According to r2SCAN, ordered Mg₀.₄Hg₀.₄Zn₀.₂Te (R3m, No. 160) (R3m configuration, 12% heteroatomic pairs) has a hole mass (harmonic mean over directions) of 0.202 m_e and an energy relative to the R3m order with 25% unlike pairs of 0.721 meV/atom.
According to PBEsol, K₂BaSnI₆ (R3, No. 146) (at a pressure of 4 GPa) has a hole mass (harmonic mean over directions) of 1.463 m_e.
At the LDA level, CH₇N₇O₄ (Pc, No. 7) (remark: doubtful) shows a hole mass (harmonic mean over directions) of 4.371 m_e.
According to r2SCAN, In₆AlSb₇ (R3, No. 146) has a hole mass (harmonic mean over directions) of 0.053 m_e.
According to rVV10, C₄H₂₀Cl₆Ir₂O₆ (P1̄, No. 2) (remark: doubtful) has a hole mass (harmonic mean over directions) of 8.415 m_e.
According to PBEsol, scotlandite (lead sulfite) has a hole mass (harmonic mean over directions) of 2.694 m_e.
At the r2SCAN+rVV10 level, ordered Sn₀.₅Ge₀.₅Se₀.₅Te₀.₅ (R3m, No. 160) (remark: doubtful: the gap is so narrow that the bands may be inverted) shows a hole mass (harmonic mean over directions) of 0.274 m_e.
At the r2SCAN level, PbGe₂SeTe₂ (Cm, No. 8) shows a hole mass (harmonic mean over directions) of 0.251 m_e.